Computed values

Ca3Fe2B4C4AsP (Aea2) | DFT (PBEsol) | atomic volume: 12.1 Å³ per atom
Ge2 Si1 Sr2 (C2/m) | DFT (r2SCAN) | atomic volume: 28.0 Å³ per atom
Cu2PdGeO5 (P63/mmc) | DFT (r2SCAN) | mass per unit volume: 6.49 g/cm3 | energy above the lowest-energy combination of other phases: 273 meV per atom | crystal binding energy relative to isolated atoms: 4.15 eV per atom | DOS at E<sub>F</sub>: 0.37 per eV per atom
Hf3 Mn1 V8 (P-4m2) | DFT (PBEsol) | max. atomic moment: 2.05 Bohr magnetons | magnetisation μ<sub>0M</sub>: 0.00 T | spin polarization ratio at the Fermi energy (absolute value): 0.00 % | min(E<sub>non</sub>-FM) − E<sub>FM</sub>: -5 meV per magnetic atom
HfAsTe (Immm) | DFT (r2SCAN) | formation energy from the elements: -0.90 eV per atom
Ge1 Sc6 (P6<sub>3</sub>/m) | DFT (r2SCAN) | formation energy from the elements: -0.19 eV per atom
Ba2 Ni1 O5 Pd1 (P-1) | r2SCAN+U | mass per unit volume: 6.21 g/cm3 | energy above the lowest-energy combination of other phases: 56 meV per atom
InVO4 (I41/a), (001) surface | DFT (PBEsol) | VBM depth below vacuum: 7.80 eV